Computed values

## H/Ge(100)-(2×1) with H-Ge-Ge-H dimers, etch step (*Ge)2(*GeH)Ge(OCH3) + H2O(g) → (*Ge)2Ge(OCH3)(OH) + *GeH2 (H2O breaking the Ge-Ge dimer bond), 1.28 nm² surface cell
r²SCAN+rVV10 results
Ge-O distance at the transition state (a bond that the reaction forms): 2.19 Å
Ge-H distance at the transition state (a bond that the reaction forms): 2.34 Å
scissile O–H bond length in the transition structure: 0.99 angstrom
TS bond distance of the Ge–Ge bond cleaved in the reaction: 3.27 angstrom